With HSE06, we obtain for a missing aluminum atom adjacent to a nitrogen-for-oxygen substitution in θ-Al2O3 (charge +3, spin 1/2, on the Al site with 4 O at a mean 1.77 Å and the O site with 3 Al at a mean 1.83 Å, about Cs symmetry, nucleus: Al with 6 O at 1.82 to 2.17 Å, 3.08 Å from the atom with the most spin) a quadrupole coupling eQVzz/h of ²⁷Al of 4.65 MHz, a field-gradient asymmetry η of 0.77, a net spin on the atom (in its Voronoi cell) of 0.003 electrons, a net s spin on the atom (in its PAW sphere) of 0.001 electrons, a net p spin on the atom (in its PAW sphere) of 0.001 electrons and a net d spin on the atom (in its PAW sphere) of 0.001 electrons.

With PBEsol ΔSCF on r²SCAN+rVV10 geometries, we obtain for a C atom (bonded to H, 2 C and Zr; one of 5 alike) of intact adsorbed ZrCp(NMe2)3 on dried amorphous SiO2, with strained, exposed Si and 1.4 free OH per nm² (coverage 0.69 per nm²) (remark: its lab check passed, but had no case like this; one small patch, and a learned potential made the glass; the surface is metastable, as it has a lower form; partly dissociated, with a bond stretched by over 18%; at best metastable, as a reacted form is lower) a core-level C 1s binding energy (from the vacuum level of the adsorbate-free surface, calibrated to one measured line) of 291.19 eV.